ordered Al₀.₇₅Ga₀.₂₅N in P6₃mc, no. 186 by DFT-LDA (remark: doubtful: it includes the strain energy of another functional's geometry) -> E_mix (ref. AlN and GaN, both P63mc) 2.308 meV/atom